Simulation summary

Within r²SCAN+rVV10, trigonal Sc₃Sb₂S (space group No. 164) is found to have a formation energy of -1.42 eV/atom.